First-principles data

Task: estimate the MS1 result for Sc<sub>2</sub>LuS<sub>3</sub> (P-3m1).
Answer: mean atomic volume 18.4 A^3/atom

Q: What does rev-vdW-DF2 give for AuNb<sub>2</sub>C (R3m)?
A: The mean atomic volume is 15.0 A^3/atom.